{"formula": "Pd2AuZn3", "sg": "P4/mmm, no. 123", "case": "+1.5% biaxial strain in the (001) plane, other dimensions held", "xc": "DFT (PBEsol)", "calculated band gap [eV]": 0.00}
{"formula": "In2SnGeS4", "sg": "P2/m, no. 10", "xc": "HSE06 hybrid DFT", "remark": "without LO-TO splitting", "highest phonon wavenumber at q = 0 (without LO–TO splitting) [cm-1]": 221}
{"formula": "K2CrH5", "sg": "P4/mmm, no. 123", "xc": "RPA@r2SCAN", "remark": "not the ground state", "formation energy per atom [eV/atom]": -0.19}
{"formula": "BaMgPt2Zn", "sg": "I-4m2, no. 119", "xc": "PET-MAD-S 1.6 (machine-learned potential)", "remark": "without LO-TO splitting", "highest phonon wavenumber at q = 0 (without LO–TO splitting) [cm-1]": 280}